Ge1 Li2 S4 Sn1 (space group Cm) by r2SCAN+rVV10 -> decomposition energy (negative if stable) 16 meV per atom
H1 S1 Ta1 (space group P3̄m1) by r2SCAN -> decomposition energy (negative if stable) -14 meV per atom, total DOS at the Fermi energy 0.12 per eV per atom
Ba1 Br3 Cl1 Pb1 (space group Pmc2₁) by r2SCAN -> decomposition energy (negative if stable) 28 meV per atom
Ag1 As2 Na1 S4 (space group P1) by r2SCAN -> decomposition energy (negative if stable) 33 meV per atom